Simulation summary

formula, space group, case, functional, remark, E_f [eV]
La₂Cu₂GeSn, P6̄m2, "neutral Ge on the Sn site, pure-element reservoirs, 24-atom supercell", LDA, doubtful: it includes the strain energy of another functional's geometry, 0.02
Y₂Sc₂O, P4/mmm, "neutral Sc on the Y site, pure-element reservoirs, 30-atom supercell", r2SCAN, -, 0.30
Ba₈AgAs₅, I4̄, "neutral Ag on the As site (site 1 of 2), pure-element reservoirs, 28-atom supercell", PBEsol, doubtful, 2.68
Hf₂Ti₂GeSi₇, C2, "neutral Si-site vacancy (next to 3 Hf, 5 Si and 2 Ti), pure-element reservoirs, 24-atom supercell", HSE06, doubtful: it includes the strain energy of another functional's geometry, 2.58